{"formula": "Pt5Ga3 on top of In2AsP(001)", "xc": "r2SCAN", "interface energy [J/m²]": 0.63}
{"formula": "ScPd2Ga on top of CdS(0001)", "xc": "r2SCAN", "interface energy [J/m²]": -1.23}
{"formula": "TaRu on top of Ga2AsP(001)", "xc": "r2SCAN", "interface energy [J/m²]": 0.86}
{"formula": "In on top of ZnO(000-1)", "xc": "r2SCAN", "interface energy [J/m²]": 0.26}
{"formula": "Ru2Si on Si(001), with segregated W", "xc": "r2SCAN", "interface energy [J/m²]": 0.01}
{"formula": "Nb5Sb4 on c-BN(001)", "xc": "r2SCAN", "interface energy [J/m²]": 4.45}
{"formula": "RhO2 on top of Ge(001)", "xc": "r2SCAN", "interface energy [J/m²]": -1.80}
{"formula": "Ir2Si on top of Si(111), with Te segregation", "xc": "r2SCAN", "interface energy [J/m²]": 0.13}
{"formula": "Zr5Si3 on Si(001), with segregated O", "xc": "r2SCAN", "interface energy [J/m²]": 0.12}
{"formula": "CoSi2 on top of ZnSe(001)", "xc": "r2SCAN", "interface energy [J/m²]": 1.56}
{"formula": "Ta2C on Si(001)", "xc": "r2SCAN", "interface energy [J/m²]": 1.33}
{"formula": "LaPd5 on AlP(001)", "xc": "r2SCAN", "interface energy [J/m²]": 0.02}
{"formula": "Zr3Cu4Si2 on Ge(001)", "xc": "r2SCAN", "interface energy [J/m²]": 0.39}
{"formula": "ScNiSi on top of InGaAs2(001)", "xc": "r2SCAN", "interface energy [J/m²]": 0.30}
{"formula": "IrO2 on top of Ge(001)", "xc": "r2SCAN", "interface energy [J/m²]": -1.20}
{"formula": "NbPtSi on top of GaN(000-1)", "xc": "r2SCAN", "interface energy [J/m²]": 2.16}
{"formula": "HfH2 on top of β-Ga2O3(001)", "xc": "r2SCAN", "interface energy [J/m²]": -1.99}
{"formula": "PtTe2 on top of Ge(001)", "xc": "r2SCAN", "interface energy [J/m²]": 0.72}
{"formula": "HfN on top of BP(001)", "xc": "r2SCAN", "interface energy [J/m²]": 0.63}
{"formula": "PdSi on top of Si(110), with Al segregation", "xc": "r2SCAN", "interface energy [J/m²]": 0.79}
{"formula": "Ti3Ga on top of Ge(110)", "xc": "r2SCAN", "interface energy [J/m²]": 0.39}
{"formula": "LaOs2 on top of 6H-SiC(0001)", "xc": "r2SCAN", "interface energy [J/m²]": 1.39}
{"formula": "TiSi on top of Si(110), with Ge segregation", "xc": "r2SCAN", "interface energy [J/m²]": 1.37}
{"formula": "NbS on top of GaN(000-1)", "xc": "r2SCAN", "interface energy [J/m²]": 0.88}